Task: estimate the HSE06 result for interstitial Ar in alpha-GeTe (R3m) (remark: the guest may have taken a host atom's site).
Answer: distance from the Ar atom to its nearest neighbour, Ge (charge 0) 3.04 Å and distance from the Ar atom to its nearest neighbour, Te (charge -2) 3.23 Å